First-principles data

c-indium oxide, substitutional zinc on the indium site, charge +1, spin 1, on the In site with 6 O at a mean 2.19 Å, about C2 symmetry, nucleus: In with 6 O at 2.13 to 2.29 Å, 4.79 Å from the atom with the most spin, mean of 2 alike by DFT-HSE06 (remark: a lower, rearranged state exists; the sign means little, as η is near 1) -> C$_{Q}$(¹¹⁵In) -96.9 MHz, EFG asymmetry parameter η 0.92